With MACE-MPA-0 (machine-learned potential), we obtain for Ru$_2$VZr (Fm-3m) a min. optical phonon freq. at Γ (imag. as negative) of 116.2 cm⁻¹.

With DFT (r2SCAN), we obtain for FeV (Pm-3m) (-3% biaxial strain in the (001) plane, other dimensions held) (remark: doubtful) a min. optical phonon freq. at Γ (imag. as negative) of 223.8 cm⁻¹.

Calculations on PdNi$_2$Ge (P4/mmm) with N12 yield a min. optical phonon freq. at Γ (imag. as negative) of 90.50 cm⁻¹.

Calculations on wurtzite GaP (at 1.5 GPa) with PBEsol+D4 yield a min. optical phonon freq. at Γ (imag. as negative) of 70.23 cm⁻¹, a mean electronic dielectric constant ε$_∞$ of 10.21 and a long-wavelength refractive index n$_∞$ averaged over polarisation directions of 3.195. When GaP (cubic, F-43m) at ambient pressure is measured, the electronic permittivity is 9.1. When GaP (zincblende, F-43m) at ambient pressure is measured, the refractive index is 3.32 (at 299792 nm, at 1 THz).

With DFT-PBEsol, we obtain for PtRb$_2$S$_2$ (Immm) (with the lattice vectors of K$_2$PtS$_2$) a min. optical phonon freq. at Γ (imag. as negative) of 64.86 cm⁻¹, a mean electronic dielectric constant ε$_∞$ of 5.786 and a long-wavelength refractive index n$_∞$ averaged over polarisation directions of 2.405.

Calculations on Hf$_4$BN$_3$ (Pm-3m) with DFT-PBEsol yield a min. optical phonon freq. at Γ (imag. as negative) of 149.1 cm⁻¹.

With DFT (LDA), we obtain for cubic TiPbO$_3$ a min. optical phonon freq. at Γ (imag. as negative) of -128.7 cm⁻¹.

With DFT (r2SCAN), we obtain for A15 Ta$_3$Ge (Pm-3n) a min. optical phonon freq. at Γ (imag. as negative) of 50.15 cm⁻¹.

With PET-OMAD-S (machine-learned potential), we obtain for Zn$_2$LiNaK$_2$S$_4$ (C222) a min. optical phonon freq. at Γ (imag. as negative) of 67.35 cm⁻¹.

Calculations on MgGa2Se2Te2 (C2) with DFT-PBEsol yield a min. optical phonon freq. at Γ (imag. as negative) of 57.28 cm⁻¹, a mean electronic dielectric constant ε$_∞$ of 8.161 and a long-wavelength refractive index n$_∞$ averaged over polarisation directions of 2.857.

With hybrid DFT (HSE06), we obtain for InZr$_2$As (R3m) a min. optical phonon freq. at Γ (imag. as negative) of 79.85 cm⁻¹.

With hybrid DFT (HSE06), we obtain for Al$_2$Cu$_2$SeS$_3$ (C2) a min. optical phonon freq. at Γ (imag. as negative) of 73.22 cm⁻¹.